| compound | space group | system | functional | remark | result |
|---|---|---|---|---|---|
| copper zinc aluminum antimonide (CuZnAl4Sb5) | #82 | - | HSE06 | - | calculated electronic band gap 0.75 eV |
| silver copper sulfide | #63 | - | r²SCAN | - | ε_∞ (r2SCAN) 8.14 |
| Mo2SiB2 | #63 | - | r²SCAN | - | crystal density 7.04 g/cm³; cohesive energy 5.94 eV atom⁻¹; electronic DOS g(E_F) 0.36 per eV per atom |
| rubidium manganese telluride (Rb2Mn3Te4) | #72 | transition: Néel | r2SCAN+rVV10 fit to orders, mean field | - | MFA antiferromagnetic transition temperature T_N by energy-mapping analysis 813 K |
| Cd3ZnSe4 | I-42m | - | r2SCAN+rVV10, harmonic | - | lowest Γ-point optical phonon frequency (r2SCAN, negative if imaginary) 44 cm⁻¹; highest Γ-point phonon frequency without LO-TO splitting (r2SCAN) 209 cm⁻¹; lowest cell-doubling phonon frequency (r2SCAN, negative if imaginary) 33 cm⁻¹; r²SCAN minimum phonon frequency (negative if imaginary, otherwise set to 0) 0 cm⁻¹; upper limit of the r2SCAN phonon spectrum 221 cm⁻¹; phonon DOS centroid (r2SCAN) 131 cm⁻¹ |
| EuPt4Cu | P-6m2 | - | r²SCAN | the magnetic order is undecided | maximum atomic magnetic moment μ_max 6.69 Bohr magnetons; magnetization 0.72 T; abs(P(E_F)) 48 %; energy change from FM to the most stable non-FM ordering 3 meV per magnetic atom |
| KPO2F2 | I41 | - | r2SCAN+rVV10 | - | calculated electronic band gap 5.83 eV |
| cesium sodium iridium oxide (Cs4Na4Ir2O9) | #12 | - | r²SCAN | - | maximum atomic magnetic moment μ_max 1.19 Bohr magnetons; magnetization 0.00 T; energy change from FM to the most stable non-FM ordering -3 meV per magnetic atom |
| CsIClF3 | #71 | - | r2SCAN+rVV10 | - | magnetic moment per atom 0.00 Bohr magnetons per atom |
| potassium silver phosphide (KAg2P3) | #15 | - | r2SCAN+rVV10 | - | formation energy per atom -0.18 eV atom⁻¹ |
| praseodymium osmium boride (PrOs2B2) | #70 | - | PBE | - | shear modulus 62 GPa; elastic modulus 167 GPa |
| manganese vanadium oxide (MnVO4) | #74 | - | r2SCAN+U | - | magnetic moment per atom 0.00 Bohr magnetons per atom |
| C15 YFe2 | #227 | - | r²SCAN | - | volume per atom 16.6 Å3/atom |
| Ca2CoTeO6 | #14 | - | PBEsol+DMFT at 600 K | - | relative DMFT spectral weight of the magnetic ions at the poorer gap edge (taken as 0 for no gap or a gap set by a wide band) 18 %; site-averaged persistent magnetic moment μ_Co in DMFT 2.9 Bohr magnetons |
| Co2TeO6 | #18 | - | r2SCAN+U | - | volume per atom 10.1 Å3/atom |
| lithium aluminum telluride | #33 | - | HSE06 | - | calculated minimum direct energy gap 3.28 eV |
| CrNiP4 | P21212 | - | r²SCAN | - | maximum atomic magnetic moment μ_max 2.40 Bohr magnetons; magnetization 0.33 T; abs(P(E_F)) 13 %; energy change from FM to the most stable non-FM ordering 27 meV per magnetic atom |
| CoTaO4 | I41md | - | HSE06 | - | calculated minimum direct energy gap 3.57 eV |
| Mn5P2Se2 | #164 | - | r2SCAN linear response | - | Weiss constant θ from linear-response J_ij -2278 K |
| Mg3Fe3Ti2O12 | P1 | - | r²SCAN | - | volume per atom 10.1 Å3/atom |
| Ca2MnGe2 | P4/mbm | - | PBE | - | maximum atomic magnetic moment μ_max 3.52 Bohr magnetons; magnetization 0.00 T; abs(P(E_F)) 0.0 %; energy change from FM to the most stable non-FM ordering -57 meV per magnetic atom |
| Na4P2S7 | #42 | - | r2SCAN+rVV10 | - | crystal density 2.18 g/cm³; formation energy with respect to competing phases 12 meV atom⁻¹; cohesive energy 3.47 eV atom⁻¹ |
| SiAs2S5 | #5 | - | HSE06 | - | calculated minimum direct energy gap 3.48 eV |
| PrAg4Zn | R3m | - | PBEsol | - | formation energy per atom -0.24 eV atom⁻¹ |
| BiCdO2Cl | Cmcm | - | r2SCAN+rVV10 | - | formation energy per atom -1.37 eV atom⁻¹ |
| Ni5Zn3Al2 intermetallic | #123 | - | r²SCAN | - | magnetic moment per atom 0.03 Bohr magnetons per atom |
| BaAlBO4 | P21/c | - | r²SCAN | - | magnetic moment per atom 0.00 Bohr magnetons per atom |
| CrGe2O6 | #31 | - | r2SCAN+U | - | calculated electronic band gap 0.00 eV |
| gold indium telluride (AuInTe2) | #72 | - | PBEsol | - | formation energy per atom -0.16 eV atom⁻¹ |
| europium chromium oxide (Eu2Cr5O10) | #2 | - | r2SCAN+U | - | volume per atom 12.4 Å3/atom |
| iron arsenic sulfide | #43 | - | r²SCAN | - | formation energy per atom -0.35 eV atom⁻¹ |
| manganese nickel copper antimonide (Mn5Ni6Cu4Sb5) | #82 | - | r²SCAN | - | magnetic moment per atom 1.09 Bohr magnetons per atom |